Computed values

Cu(P(CH3)3)(acac) + SiH(CH3)3 thermal ALD process for Cu on Cu(111), doses: 10 Pa for 2 s then 100 Pa for 10 s, with 5 s purges, acac: acetylacetonate by a mean-field microkinetic model on rev-vdW-DF2 (worse than guessing on published processes) (remark: this model missed its lab check; the model has no sink for the precursor's carbon, so any that stays limits growth; self-limited growth, with solid SiO2 favoured; not yet steady; growth that counts as self-limited may still rise with the dose) → net Cu gain per ALD cycle at a substrate temperature of 200 °C 1.2 atoms/nm²